Simulation summary

gaseous WClBr2⁻, quintet, anion of: dibromochlorotungsten
functional: ωB97X-D3(BJ)
harmonic wavenumber (mode 1 of 6 in ascending order): 47 cm-1
harmonic wavenumber (mode 2 of 6 in ascending order): 67 cm-1
harmonic wavenumber (mode 3 of 6 in ascending order): 75 cm-1
harmonic wavenumber (mode 4 of 6 in ascending order): 225 cm-1
harmonic wavenumber (mode 5 of 6 in ascending order): 229 cm-1
harmonic wavenumber (mode 6 of 6 in ascending order): 323 cm-1

Pb adatom on freestanding h-BN monolayer with a one-ring, six-atom pore, 6 rim atoms each bonded to one H
functional: HSE06+rVV10 on r2SCAN+rVV10 geometries
remark: the same calculation in r2SCAN+rVV10 missed its lab check
binding energy (at its deepest site, against the free atom, positive if bound): 0.60 eV
energy relative to the free atom (at the transition state for passing through): 0.74 eV
energy relative to an adatom on the pristine sheet (at its deepest site): -0.09 eV
energy relative to an adatom on the pristine sheet (at the transition state for passing through): 1.25 eV

wurtzite aluminum nitride, B–H defect pair (B_Al–H_i), charge +1, atom: N with 1 H at 1.01 Å and 3 Al at 1.88 to 1.90 Å, 1.0 Å from the defect
functional: r²SCAN
Bader charge of N (ground state): -1.99 e
change in the Bader charge of N (from the perfect crystal): 0.41 e

dissociative electron attachment to gas-phase AuBr2 yielding Br⁻ and AuBr
functional: ωB97M-V//ωB97X-D3(BJ)
remark: not checked against measurements; includes a large, rough spin-orbit shift
thermochemical threshold energy at 0 K: -1.30 eV

gaseous MoO(OEt)⁻, triplet, anion of: ethoxooxomolybdenum
functional: r2SCAN-D4//ωB97X-D3(BJ)
electronic energy of the quintet relative to the triplet: 0.16 eV

wurtzite Ga0.75Sc0.25N with B on 4.17% of the cation sites, stress-free, one quasi-random Ga34Sc12B2N48 cell, lowest unconstrained path found for polarization reversal in 48 formula units
functional: GGA-PBEsol
remark: not checked against measurements
switching barrier: 80.9 meV per formula unit

surface reaction CH2C_ads → CH2_ads + C_ads at the Co/Si-terminated (100) surface of CoSi
functional: optB88-vdW//rev-vdW-DF2
remark: the same calculation in rev-vdW-DF2 missed its lab check
activation barrier from the adsorbed reactant: 1.90 eV

polar o-ZrO2 with 3.12% of the cations replaced by Sr and 1.56% of the O sites left vacant as compensation, in-plane lattice fixed to the polar phase's (001) plane at 0% biaxial strain, most stable orientation of this phase, one Zr31SrO63 special quasirandom structure
functional: r2SCAN+rVV10
remark: not checked against measurements
energy relative to the polar Pca21 film: 0.0 meV per formula unit